LAK on r2SCAN geometries gives an O atom (bonded to 3 Ga at 1.86 to 1.91 Å) (the higher in coupling of 2 such) in amorphous ternary oxide containing gallium and zinc in a mole ratio of 2 to 1 (defect-free, quenched sample 2) (remark: such values missed their lab check; a learned potential made the glass) a ¹⁷O quadrupolar coupling constant C_Q of 5.27 MHz.
ωB97M(2)//PBE0-D3(BJ) gives the gas-phase reaction V(OMe)4 → V(OMe)3 + OMe (remark: not checked against measurements) a BDE at 298 K of 358.1 kJ mol⁻¹.
optB88-vdW//r2SCAN+rVV10 gives the reaction Ru(cymene)(chd) → C16H21Ru* + H* (by C-H scission; Ru(cymene)(chd) = (1,3-cyclohexadiene)(p-cymene)ruthenium) on clean C54-TiSi2(001) surface (1.57 nm² cell) (remark: r2SCAN+rVV10 missed its lab check on barriers; a higher saddle may lie on the way; the slab has a lower form) a ΔE_TS (vs. separated reactants) of -2.56 eV.
r2SCAN + Boltzmann transport with a constant relaxation time predicts that B2 ScAg (space group Pm-3m, no. 221) (r2SCAN structure) (remark: this method missed its lab check on Hall coefficients for a constant mean free path) has an ordinary low-field Hall coefficient R_H at 295 K (negative for electrons) of 0.454 ×10⁻¹⁰ m³/C.
r2SCAN gives an O atom (bonded to 1 In, 1 Ga and 2 Zn; 3.37 Å from the defect) at an O vacancy (charge +2; the missing O was bonded to 1 Ga and 2 Zn; nearest metals Ga at 2.5 Å, Zn at 2.8 Å, Zn at 2.9 Å, In at 3.0 Å and Ga at 3.7 Å) in amorphous InGaZnO4 of low density (4.75 g/cm³) (remark: not checked against measurements; a learned potential made the glass; without the cell's charged background, about 0.2 eV higher per unit of positive charge; with the core hole its sign may differ) an initial-state chemical shift of the O 1s binding energy from its mean in the defect-free film of 0.21 eV and an initial-state O 1s core-level binding energy shift relative to the same atom in the defect-free structure of 0.01 eV.
optB88-vdW//rev-vdW-DF2 predicts that *CH3CH(CH3)O → *CH3CHCH3 + *O on Al3Ti(110) (Al-terminated) (remark: the same calculation in rev-vdW-DF2 missed its lab check; the barrier may be too low, as DFT didn't follow the whole path) has an E_a from the adsorbed reactant of 0.66 eV.
r2SCAN predicts that an O atom (bonded to 1 In, 1 Ga and 1 Zn; to 1 Ga and 2 Zn without the defect; 3.73 Å from the defect) at an O vacancy (charge +2; the missing O was bonded to 1 Ga and 3 Zn; nearest metals Zn at 2.0 Å, Zn at 2.5 Å, Zn at 2.7 Å, Ga at 2.8 Å and Ga at 3.1 Å) in amorphous phase of In-Ga-Zn-O with 1:3:6 cation stoichiometry (remark: such values missed their lab check; a learned potential made the glass; includes a lasting rearrangement of the glass) has a ¹⁷O quadrupolar coupling constant C_Q of 4.05 MHz and a quadrupolar asymmetry of 0.77.
r2SCAN+rVV10 predicts that the reaction HCl(g) → HCl(surface, split or whole) on hydroxyl-terminated m-HfO2 (-111), 2.3 terminal plus 2.3 bridging OH per nm², at a HCl coverage of 4.6 per nm² (1.31 nm² cell) (remark: not checked against measurements) has a coverage-averaged reaction energy, 0 → this coverage of -1.64 eV and a mean differential reaction energy over the coverage step from 3.1 per nm² to this coverage of -1.36 eV.